Q: What does HSE06 + one-dimensional multiphonon theory give for Ga on Si's site next to interstitial Cr in diamond cubic Si (Fd-3m) (net spin 4 μB at charge +1 and 5 μB at charge 0) (remark: the carrier changes its orbital on the way; from an extrapolated curve; other routes probably dominate; such values missed their lab check badly, and real capture can be far faster)?
A: The σp(T = 300 K) for direct multiphonon capture of a hole at a defect of charge 0 is 2.1e-16 cm², the σp(T = 150 K) for direct multiphonon capture of a hole at a defect of charge 0 is 4.4e-17 cm², the σp(T = 450 K) for direct multiphonon capture of a hole at a defect of charge 0 is 4.9e-16 cm², the hole trapping coefficient at 300 K via direct multiphonon emission, trap charge state 0 prior to capture is 3.2e-09 cm³/s and the thermal activation energy of σp near 300 K, hole capture by the defect in charge state 0 is 0.06 eV.